formula, case, functional, remark, result
Hf(NMe2)4 adsorbed on β-Si3N4(10-10) with 4.5 NH2 and 4.5 NH per nm², molecularly adsorbed at 0.76 per nm², rev-vdW-DF2//r2SCAN+rVV10, not checked against measurements, E_ads (negative for stable adsorption) -0.92 eV
Ti(CH3CH(CH3)O)4 adsorbed on Si-terminated C54-TiSi2(111) precovered with 3.3 N(CH3)2 per nm², slab area 1.82 × 10⁻¹⁴ cm² per cell, r2SCAN+rVV10//rev-vdW-DF2, the same calculation in rev-vdW-DF2 missed its lab check on clean surfaces, adsorption energy (negative values indicate binding) -0.89 eV
CH3CH(CH3)OH on Mo(110) with 3.6 preadsorbed PF3 per nm², slab area 1.12 × 10⁻¹⁴ cm² per cell, RPBE//rev-vdW-DF2, the same calculation in rev-vdW-DF2 missed its lab check on clean surfaces, adsorption energy (negative values indicate binding) -0.21 eV; change in adsorption energy relative to the clean surface (positive = weaker binding) -0.08 eV
atomic I adsorbed on Si-terminated TaSi2(10-12) precovered with 15.7 Si per nm², 1.53 nm² cell, optB88-vdW//rev-vdW-DF2, the same calculation in rev-vdW-DF2 missed its lab check on clean surfaces; the surface itself rearranges; the layer rearranges into a lower form than its reference; the layer is metastable, adsorption energy (negative values indicate binding) -2.51 eV; change in adsorption energy relative to the clean surface (positive = weaker binding) 0.24 eV